{"formula": "WIr2Al8", "sg": "Immm", "case": "(001) surface, 16.5 Å film", "xc": "r2SCAN+SOC", "E_vac − EF [eV]": 4.79}
{"formula": "(100) monoclinic In2GaTe3 surface", "sg": "C2/m, no. 12", "case": "t_film = 19.2 Å", "xc": "LDA", "density of states within about 0.2 eV of the Fermi energy [states/eV per atom]": 0.415}
{"formula": "(010) monoclinic ordered Cs0.5Rb0.5InO surface", "sg": "Cm, no. 8", "case": "t_film = 5.3 Å", "xc": "TASK", "remark": "doubtful: the cells may differ in a second way, such as a distortion that only some of them made, so their differences needn't come from the stated change", "CBM depth below vacuum [eV]": 0.97}
{"formula": "hexagonal Ti3GaN2", "sg": "P63/mmc, no. 194", "case": "C incorporated on the N sublattice (C_N), on 1 of 16 sublattice sites", "xc": "GGA-PBEsol", "density of states within about 0.4 eV of the Fermi energy [states/eV per atom]": 0.467}
{"formula": "tetragonal CsF2", "sg": "I4/mmm, no. 139", "xc": "r2SCAN+SOC", "ΔHf [eV/atom]": -1.88}
{"formula": "(110) triclinic RhBi2 surface", "sg": "P-1, no. 2", "case": "t_film = 9.7 Å", "xc": "r²SCAN", "average nearest-neighbor distance [Å]": 2.710, "slab thickness between the outermost nuclei [Å]": 9.312, "smallest interatomic separation [Å]": 2.607}
{"formula": "orthorhombic ordered Sn0.75Ge0.25O2", "sg": "Pmmm, no. 47", "case": "N incorporated on the O sublattice (N_O) (site 4 of 4), on 1 of 16 sublattice sites", "xc": "GGA-PBEsol", "substitutional energy [eV]": 4.67}
{"formula": "orthorhombic Hf3Zr3CN5", "sg": "Pmm2, no. 25", "case": "As incorporated on the N sublattice (As_N) (site 3 of 5), on 1 of 10 sublattice sites", "xc": "HSE06", "substitutional energy [eV]": 4.38}
{"formula": "LiCrGe2O6", "sg": "C2/c", "case": "(001) surface, 10.2 Å film", "xc": "BEEF-vdW", "highest spin moment of any atom [Bohr magnetons]": 2.795}
{"formula": "ThZr2O6", "sg": "C2/m", "xc": "r²SCAN", "average distance from Zr to its 6 nearest neighbors [Å]": 2.105}
{"formula": "cubic Sc3SiC", "sg": "Pm-3m, no. 221", "case": "Ge incorporated on the Si sublattice (Ge_Si), on 1 of 7 sublattice sites", "xc": "r²SCAN", "density of states within about 0.4 eV of the Fermi energy [states/eV per atom]": 0.425}
{"formula": "(001) monoclinic Ca2Pd6Ga surface", "sg": "C2/m, no. 12", "case": "t_film = 5.9 Å", "xc": "MS-PBEl", "density of states within about 0.2 eV of the Fermi energy [states/eV per atom]": 0.277}
{"formula": "trigonal Ga6PSb5", "sg": "P3m1, no. 156", "case": "neutral missing Sb atom (V_Sb) (site 2 of 5), periodic cell with 36 atoms", "xc": "HSE06", "calculated highest occupied to lowest unoccupied eigenvalue gap [eV]": 0.000}
{"formula": "(11-20) hexagonal CsCoF3 surface", "sg": "P63/mmc, no. 194", "case": "t_film = 9.3 Å", "xc": "PBEsol+DMFT", "largest screened d-shell local moment in the paramagnetic phase [Bohr magnetons]": 2.929, "maximum short-time (τ = 0) d-shell moment [Bohr magnetons]": 2.941}
{"formula": "trigonal Nb3WAl2C2", "sg": "P3m1, no. 156", "case": "neutral W self-interstitial (W_i), periodic cell with 32 atoms", "xc": "TM", "density of states within about 0.4 eV of the Fermi energy [states/eV per atom]": 0.418}
{"formula": "rhombohedral HfTe2", "sg": "R-3m, no. 166", "case": "sheet, 3-layer", "xc": "MS2", "density of states within about 0.2 eV of the Fermi energy [states/eV per atom]": 0.240}
{"formula": "(100) tetragonal Ta2NbO6 surface", "sg": "P42/mnm, no. 136", "case": "t_film = 9.9 Å", "xc": "GGA-PBEsol", "ionization energy [eV]": 4.99}
{"formula": "monoclinic BiIn2GaS6", "sg": "P21/m, no. 11", "xc": "HISS+SOC", "calculated E_gap [eV]": 2.58}
{"formula": "monoclinic ordered YSc1.5In0.5N3", "sg": "C2, no. 5", "case": "neutral missing Sc atom (V_Sc) (site 2 of 3), periodic cell with 36 atoms", "xc": "RS-DDH", "remark": "doubtful: the moment doesn't fit the electron count, so bands are partly filled on this k-mesh", "calculated widest band gap in the vicinity of the Fermi level [eV]": 1.215, "calculated highest occupied to lowest unoccupied eigenvalue gap [eV]": 0.000, "total spin magnetic moment of the cell [Bohr magnetons]": 2, "highest spin moment of any atom [Bohr magnetons]": 0.424}
{"formula": "cubic Nb15In", "sg": "Pm-3m, no. 221", "case": "neutral O at an interstitial site (O_i), periodic cell with 32 atoms", "xc": "r²SCAN", "density of states within about 0.4 eV of the Fermi energy [states/eV per atom]": 0.967}
{"formula": "Sc2Bi2Sb2Te9", "sg": "Cm", "case": "sheet, 2 layers", "xc": "r2SCAN+rVV10", "ionization energy [eV]": 5.15}
{"formula": "Al4HfZr2C6", "sg": "R-3m", "case": "(10-11) surface, 8.6 Å film", "xc": "r2SCAN+SOC", "remark": "doubtful: it includes the strain energy of another functional's geometry", "specific surface energy [J/m2]": 2.79}
{"formula": "hexagonal Ti2Al", "sg": "P-62m, no. 189", "case": "neutral Ti-on-Al antisite defect (Ti_Al), supercell size: 36 atoms, chemical potential limit: Al-rich", "xc": "r²SCAN", "formation energy E_f [eV]": 1.02}
{"formula": "(100) tetragonal YOs2Si2 surface", "sg": "I4/mmm, no. 139", "case": "t_film = 4.1 Å", "xc": "r2SCAN+SOC", "E_vac − EF [eV]": 4.51}
{"formula": "CuInHfO4", "sg": "Pmc21", "case": "neutral Hf vacancy, 28-atom cell", "xc": "r²SCAN", "density of states within about 0.4 eV of the Fermi energy [states/eV per atom]": 0.268}
{"formula": "orthorhombic PtPd5GeSi2", "sg": "Amm2, no. 38", "case": "Cu incorporated on the Pd sublattice (Cu_Pd) (site 3 of 3), on 1 of 20 sublattice sites", "xc": "r²SCAN", "a-axis lattice constant [Å]": 3.522, "lattice parameter b [Å]": 11.29, "cell parameter along the c axis [Å]": 6.575, "mean distance between the dopant and its 11 nearest neighbours [Å]": 2.717, "ΔV_atom/V_atom [%]": -0.811}
{"formula": "monoclinic GaAl5P4As2", "sg": "Cm, no. 8", "case": "neutral Ga-on-As antisite defect (Ga_As) (next to 2 Al and 2 Ga), periodic cell with 36 atoms", "xc": "LDA", "remark": "doubtful", "total spin magnetic moment of the cell [Bohr magnetons]": 0.500, "highest spin moment of any atom [Bohr magnetons]": 0.066}
{"formula": "AgCu4Al3", "sg": "Pmma", "xc": "r²SCAN", "density of states within about 0.4 eV of the Fermi energy [states/eV per atom]": 0.226}
{"formula": "cubic NbWMo2", "sg": "F-43m, no. 216", "case": "Ti incorporated on the W sublattice (Ti_W), on 1 of 8 sublattice sites", "xc": "PET-OMat-S (machine-learned potential)", "substitutional energy [eV]": -0.19}
{"formula": "cubic FrCdCl3", "sg": "Pm-3m, no. 221", "case": "neutral missing Fr atom (V_Fr), periodic cell with 40 atoms", "xc": "r2SCAN+D3(BJ)", "remark": "doubtful", "total spin magnetic moment of the cell [Bohr magnetons]": 1}
{"formula": "EuAg4In8", "sg": "C2/m", "case": "Au substituting for Ag, 1 in 8", "xc": "GGA-PBEsol", "density of states within about 0.4 eV of the Fermi energy [states/eV per atom]": 0.574, "electron spin polarization in an energy window around EF [%]": 40.58, "total spin magnetic moment of the cell [Bohr magnetons]": 13.97, "highest spin moment of any atom [Bohr magnetons]": 6.888}
{"formula": "La2ZnCrO6", "sg": "R-3", "case": "(11-20) surface, 8.3 Å film", "xc": "GGA-PBEsol", "specific surface energy [J/m2]": 0.99}